DFT results

| Formula | Symmetry | System | Theory | Remark | Result |
|---|---|---|---|---|---|
| N-vacancy–2F complex near the interface of an Al2O3 overlayer on Al0.25Ga0.75N(0001) | - | 1.5 Å into the Al0.25Ga0.75N from interface 1, the Ga face, (0001), of Al0.25Ga0.75N against Al2O3 | DFT (r2SCAN) | one site in one model; the defect moves or rebonds away from this site; not checked against measurements | binding energy (positive if bound) relative to 2 separate atoms of interstitial F 5.1 Å into the Al0.25Ga0.75N (Fermi level at the CBM of Al0.25Ga0.75N) 4.73 eV |
| amorphous indium-zinc oxide (1:5 In:Zn) | - | O atom (bonded to 4 Zn; 3.56 Å from the defect) at interstitial H (charge -1; as a hydroxyl; nearest metals Zn at 2.3 Å, Zn at 2.5 Å, Zn at 2.5 Å, Zn at 2.5 Å and In at 2.8 Å) | DFT (r2SCAN) | such values missed their lab check; a learned potential made the glass; it may ionize in a larger cell; metals trap two of the electrons, and in HSE06 such forms are almost never as stable as charge +1; includes a lasting rearrangement of the glass | quadrupole coupling C_Q of ¹⁷O 2.70 MHz; field-gradient asymmetry η 0.41 |
| Si-Cl acid hydrolysis of Si(SiH3)3-Cl with H3O⁺ (halogen-etched Si cluster model, aqueous) | - | 6 further explicit waters, etchant at 1 mol/L, direct path with no adduct | PBE0-D3(BJ)/SMD//B3LYP-D4 | this method missed its lab check; the change with temperature is unreliable; probably too high, as the hydronium must stay beside the bond | log10 of the Eyring rate per bond in s⁻¹ (80 °C, 1 mol/L of etchant) 4.0; log10 of the Eyring rate per bond in s⁻¹ (160 °C, 1 mol/L of etchant) 3.8 |
| bare silicon (111) in the adatom and rest-atom (2×2) reconstruction | - | C atom (in CH3; bonded to 3 H, and to Si of the surface) of reacted AlMe3 (split into C2H6Al (on Si) and CH3 (on Si)), coverage 0.65 per nm² | r²SCAN ΔSCF on r²SCAN+rVV10 geometries | its lab check passed, but had no case like this; the real surface's full reconstruction is left out; other products may be lower | core-level C 1s binding energy (from the vacuum level of the adsorbate-free surface, calibrated to one measured line) 288.56 eV |
| atomic N adsorbate on Al-terminated Al3Ti(110) with a preadsorbed N density of 10.7 per nm² | - | 1.4 nm² cell | rev-vdW-DF2 | the surface itself rearranges | shortest bond from adsorbate N to surface Al 1.93 Å; shortest bond from adsorbate N to surface Ti 1.95 Å |
| SiO2 on 4H-SiC(11-20) | - | O atom (bonded to 3 Si at 1.67 to 1.79 Å; bonded to the added Si; 1.3 Å into the amorphous SiO2 from the interface) at Si on C's site (charge +2; 0.3 Å into the 4H-SiC from the interface) in a stack | PBEsol ΔSCF on HSE06 geometries | atoms' shifts narrowly missed their lab check; one small model of the interface; includes a wider rearrangement of the stack; atoms move off their sites | core-level O 1s binding-energy shift (relative to the mean line inside the amorphous SiO2 without the defect) 1.62 eV; initial-state part of the O 1s shift (relative to the mean line inside the amorphous SiO2 without the defect) 2.60 eV; final-state (screening) part of the O 1s shift (relative to the mean line inside the amorphous SiO2 without the defect) -0.98 eV |
| the aqueous cleavage of the Si-Si bond of Si(OH)3-SiH(SiH3)2 (a cluster model of silicon) by water | - | 3 further explicit waters, in pure water, associative path | r²SCAN-D4/SMD//B3LYP-D4 | this method missed its lab check; the change with temperature is unreliable | log10 of the Eyring rate per bond in s⁻¹ (80 °C, in pure water) 0.4; log10 of the Eyring rate per bond in s⁻¹ (160 °C, in pure water) 0.9 |
| SiCl4 adsorbed on the C6H6-precovered, Si-terminated C54-TiSi2(111) surface (1.7 C6H6/nm²) | - | 1.82 nm² cell | rev-vdW-DF2 | - | net Bader charge on the adsorbate -0.05 e; work function change on adsorption -0.02 eV; highest harmonic wavenumber of the adsorbate 591 cm-1 |
| hydroxylated monoclinic HfO2(-111), with 2.3 terminal OH and 2.3 bridging OH per nm² | - | O atom (bonded to C, and to Hf of the surface; accepting an H bond from O) of intact adsorbed 2,2,6,6-tetramethyl-3,5-heptanedione (enol), coverage 0.57 per nm² | r²SCAN+rVV10 | at best metastable, as a reacted form is lower | bond length O-C 1.27 Å; bond length O-Hf (to the surface) 2.31 Å; hydrogen-bond length from H to its acceptor (accepted from O) 1.73 Å; height above the adsorbate-free surface's top heavy atom 0.7 Å |
| N2O on chlorinated rutile TiO2(110) (2.6 terminal Cl and 2.6 bridging Cl per nm²) | - | coverage 0.87 per nm², intact | ωB97M-V//r²SCAN+rVV10 | not checked against measurements; depends on the slab's thickness | adsorption energy (negative if bound) -0.59 eV |
| TiAlN2 | I41/amd | Rh on Al's site, an ordered alloy | PBEsol on r²SCAN geometries | not checked against measurements | solution energy (against bulk Rh and bulk Al) 4.46 eV |
| zircon-type HfSiO4 | - | nitrogen–vacancy complex (N_O–V_O), charge +2, Cs symmetry, local vibrational mode: the only one, mainly a stretch of Si-N, in a phonon gap | RPBE at r²SCAN's lattice | its lab check passed, but had no case like this | harmonic wavenumber 825 cm-1 |